crystal; space group; theory; result; experimental value
Ni₄Cu₂Ag; Amm2; EAM (force field); "shear modulus (Hill average) 43.40 GPa; Young's modulus (Hill average) 115.9 GPa; highest zone-centre vibration of the computed cell 274.9 cm⁻¹; energy of mixing from Ni4Cu3 and Ni4Ag3 in the I4/mmm structure 32.43 meV/atom; Poisson's ratio (Hill average) 0.335; longitudinal speed of sound in a polycrystal 4.392 km/s"; -
Ta5Nb3; P4/mmm; PET-OMAD-S (machine-learned potential); "shear modulus (Hill average) 21.20 GPa; Young's modulus (Hill average) 60.98 GPa; elastic constant C11 192.6 GPa; elastic constant C12 148.9 GPa; elastic constant C13 149.0 GPa; elastic constant C33 194.5 GPa"; -
HfTiS₂Se₂; P2/m; r2SCAN+D3(BJ); "shear modulus (Hill average) 26.42 GPa; Young's modulus (Hill average) 64.16 GPa; Poisson's ratio (Hill average) 0.214"; -
Sr₅PbTe₆; P-31m; SevenNet-l3i5 (machine-learned potential); "shear modulus (Hill average) 15.28 GPa; Young's modulus (Hill average) 39.21 GPa; highest zone-centre vibration of the computed cell 143.0 cm⁻¹; energy of mixing from SrTe and PbTe in the P63/mmc structure -3.413 meV/atom; Poisson's ratio (Hill average) 0.283; longitudinal speed of sound in a polycrystal 3.151 km/s"; -
SiC₃N₄; Pm; PET-MAD-S 1.6 (machine-learned potential); "shear modulus (Hill average) 211.4 GPa; Young's modulus (Hill average) 500.9 GPa; highest zone-centre vibration of the computed cell 1242 cm⁻¹; energy of mixing from CN and SiN in the Pnnm structure 204.8 meV/atom; Poisson's ratio (Hill average) 0.185; longitudinal speed of sound in a polycrystal 12.75 km/s"; -
AlGaPbBr₆; R3; DFT (LDA); "shear modulus (Hill average) 7.92 GPa; Young's modulus (Hill average) 21.08 GPa; elastic constant C11 35.14 GPa; elastic constant C12 14.66 GPa; elastic constant C13 13.10 GPa; elastic constant C33 34.15 GPa"; -
hexagonal La₂O₃; P-3m1; PET-MAD-S 1.6 (machine-learned potential); "shear modulus (Hill average) 30.87 GPa; Young's modulus (Hill average) 84.87 GPa; Poisson's ratio (Hill average) 0.375; longitudinal speed of sound in a polycrystal 4.820 km/s; transverse speed of sound in a polycrystal 2.156 km/s; elastic Debye temperature 285.6 K"; Debye temperature 433 K
La₃CSb; P6₃/mmc; PET-MAD-S 1.6 (machine-learned potential); "shear modulus (Hill average) 11.19 GPa; Young's modulus (Hill average) 30.53 GPa; elastic constant C11 83.40 GPa; elastic constant C12 28.71 GPa; elastic constant C13 9.78 GPa; elastic constant C33 76.10 GPa"; -
Zr₂ZnO; Cmcm; MACE-MPA-0 (machine-learned potential); "shear modulus (Hill average) 59.51 GPa; Young's modulus (Hill average) 156.7 GPa; Poisson's ratio (Hill average) 0.317; longitudinal speed of sound in a polycrystal 5.671 km/s; transverse speed of sound in a polycrystal 2.935 km/s; elastic Debye temperature 389.4 K"; -
CrFe2Ni5; I4/mmm; PET-OMat-S (machine-learned potential); "shear modulus (Hill average) 92.52 GPa; Young's modulus (Hill average) 235.3 GPa; elastic constant C11 327.0 GPa; elastic constant C12 57.55 GPa; elastic constant C13 130.2 GPa; elastic constant C33 254.7 GPa"; -
Sc₆InN₇; I4/mmm; DFT-PBEsol; "shear modulus (Hill average) 149.7 GPa; Young's modulus (Hill average) 361.7 GPa; elastic constant C11 420.9 GPa; elastic constant C12 91.74 GPa; elastic constant C13 113.7 GPa"; -
Sb₂SnSe₅; P1; SevenNet-l3i5+D3(BJ) (machine-learned potential); "shear modulus (Hill average) 5.19 GPa; Young's modulus (Hill average) 13.75 GPa; Poisson's ratio (Hill average) 0.323; longitudinal speed of sound in a polycrystal 1.990 km/s; transverse speed of sound in a polycrystal 1.017 km/s; elastic Debye temperature 107.6 K"; -
LaAuAs; P3m1; PET-OMAD-S (machine-learned potential); "shear modulus (Hill average) 31.12 GPa; Young's modulus (Hill average) 83.23 GPa; elastic constant C11 149.4 GPa; elastic constant C12 75.39 GPa; elastic constant C13 70.31 GPa; elastic constant C33 82.93 GPa"; -
ScNbCo₂Sb₂; Pmn2₁; PET-OMat-S (machine-learned potential); "shear modulus (Hill average) 77.44 GPa; Young's modulus (Hill average) 194.8 GPa; Poisson's ratio (Hill average) 0.258; longitudinal speed of sound in a polycrystal 5.590 km/s; transverse speed of sound in a polycrystal 3.192 km/s; elastic Debye temperature 401.6 K"; -
Ti₄Pd₄Zn; I4/mmm; PET-OMat-S (machine-learned potential); "shear modulus (Hill average) 37.71 GPa; Young's modulus (Hill average) 103.5 GPa; elastic constant C11 206.8 GPa; elastic constant C12 83.97 GPa; elastic constant C13 121.8 GPa; elastic constant C33 146.2 GPa"; -
Cd₄Au₄In₃Sn; P-43m; PET-OMat-S (machine-learned potential); "shear modulus (Hill average) 9.72 GPa; Young's modulus (Hill average) 27.66 GPa; highest zone-centre vibration of the computed cell 134.5 cm⁻¹; energy of mixing from CdAuSn and CdAuIn in the F-43m structure 3.045 meV/atom; Poisson's ratio (Hill average) 0.423; longitudinal speed of sound in a polycrystal 2.739 km/s"; -